crystal  system  method  result
gaseous C2F4⁺  doublet, cation of: tetrafluoroethylene  ωB97X-D3(BJ)  distance between bonded carbon and fluorine atoms 1.263 Å; C–C interatomic distance 1.417 Å
gaseous 1,2,4,5-C6H2F4  name: 1,2,4,5-tetrafluorobenzene  ωB97X-D3(BJ)  distance between bonded carbon and fluorine atoms 1.338 Å; C–C bond length 1.383 Å; distance between bonded carbon and hydrogen atoms 1.083 Å
gaseous c-C4F8O  name: octafluorotetrahydrofuran  ωB97X-D3(BJ)  distance between bonded carbon and fluorine atoms 1.342 Å; distance between bonded carbon and oxygen atoms 1.390 Å; length of the shortest C-C bond 1.548 Å; longest C–C bond distance 1.559 Å
gaseous (COF)2⁻  doublet, anion of: oxalyl fluoride  ωB97X-D3(BJ)  distance between bonded carbon and fluorine atoms 1.399 Å; distance between bonded carbon and oxygen atoms 1.225 Å; C–C interatomic distance 1.420 Å
gaseous c-C4F8  name: octafluorocyclobutane  ωB97X-D3(BJ)  distance between bonded carbon and fluorine atoms 1.332 Å; C–C bond length 1.569 Å
gaseous CHF2O  name: difluoromethoxy radical  ωB97X-D3(BJ)  distance between bonded carbon and fluorine atoms 1.354 Å; distance between the carbon and hydrogen atoms 1.109 Å; distance between the carbon and oxygen atoms 1.331 Å